Nb2SSe3 (space group P3m1, no. 156) by DFT (r2SCAN) (remark: doubtful: it includes the strain energy of another functional's geometry) → E_f -1.0 eV atom⁻¹
hexagonal close-packed metallic lithium by PBE+D3(BJ) → bulk modulus K 16 GPa [experiment: Li (Im-3m): bulk modulus 11.6 GPa (isothermal)]